At the r2SCAN level, the (113) surface of KAu3Ga4 (P4/mmm) (remark: perhaps lowered by a distortion) shows a specific surface energy of 0.58 J/m^2.
At the HSE06 level, Mg9PtSi10P20 (I-4) shows a theoretical Eg of 1.31 eV.
At the PET-OMAD, anharmonic (SCPH), on a structure that the potential relaxed and DFT didn't level, Y4Ta12O35S (Cm) (temperature: 300) shows a static frequency of the softest supercell mode at 300 K from SCPH with an MLIP of 43 cm^-1, a static frequency of the softest cell-doubling mode at 300 K (SCPH, machine-learned potential) of 43 cm^-1, a static-limit frequency of the softest q = 0 optical phonon (if polar) at 300 K from SCPH with a machine-learned force field of 49 cm^-1, a degree of anharmonicity at 300 K with zero-point vibrations included (SCPH, ML potential) of 0.23, a vibrational free energy at 300 K from SCPH with a machine-learned potential of 37.5 meV/atom and a lowest temperature of dynamical stability from SCPH with an MLIP of 0.0 K.
According to r2SCAN, Cs11Sb3O13 (P-1) has a shear modulus G of 9 GPa and an E of 25 GPa.
At the HSE06 level, Ca2ZnSn2O7 (Cmc21) shows a theoretical Eg (direct) of 3.78 eV.
At the r2SCAN level, Ag2Ti8N9 (P-3m1) shows a net spin moment of 0.00 μB per atom.
According to r²SCAN+rVV10, Si5C5H2 (Cmc21) has a net spin moment of 0.00 μB per atom.
According to HSE06, ZnIn2SnN4 (Pmn21) has a theoretical Eg (direct) of 1.05 eV, a theoretical electronic band gap Eg with SOC included of 1.05 eV, a mass density of 6.75 g/cm^3 and an energy above the lowest-energy combination of other phases of 56 meV/atom.